DFT results

Compound & Theory & Remark & Migration barrier of the pair of substitutional Co and a vacancy on Nb sites (along [001]) [eV] & Migration barrier of the pair of substitutional Co and a vacancy on Nb sites (along [1-30]) [eV] \\
\hline
Co diffusion along the bcc Nb Σ5[001](310) STGB & r²SCAN & this method missed its lab check & 1.58 & 1.58 \\